Computed values

fluorinated monoclinic HfO2(-111), with 18.3 F per nm², after adding 6.1 HF per nm², one impact of a neutral 50 eV Ar atom, perpendicular impact on a slab at 0 K, lateral offsets of 1.12 Å from H lying 2.2 Å below the uppermost host atom and 0.58 Å from O lying 2.9 Å below it, depth negative above that atom | r²SCAN molecular dynamics (remark: the total energy wasn't well conserved; one trajectory, not a mean) | increase in potential energy at t = 0.8 fs: -0.01 eV | increase in potential energy at t = 5 fs: 0.01 eV | increase in potential energy at t = 9.2 fs: 0.06 eV | increase in potential energy at t = 13.4 fs: 0.08 eV | increase in potential energy at t = 17.6 fs: 0.04 eV | increase in potential energy at t = 21.8 fs: 0.14 eV